Calculations on rhombohedral Mg3CuLiS4 (space group R3m, No. 160) (partner: Ag(001)) with r2SCAN+rVV10 yield a W_ad on Ag(001) (r²SCAN+rVV10) of 0.80 J m⁻² and a W_ad/W_coh with Ag(001) (r²SCAN+rVV10) of 0.31.

Calculations on tetragonal SiS2 (space group I-42d) (partner: Ag(001)) with r2SCAN+rVV10 yield a W_ad on Ag(001) (r²SCAN+rVV10) of 0.63 J m⁻², a W_ad/W_coh with Ag(001) (r²SCAN+rVV10) of 0.25 and an interfacial energy γ with the silver (001) surface calculated using r2SCAN+rVV10 of 1.49 J m⁻².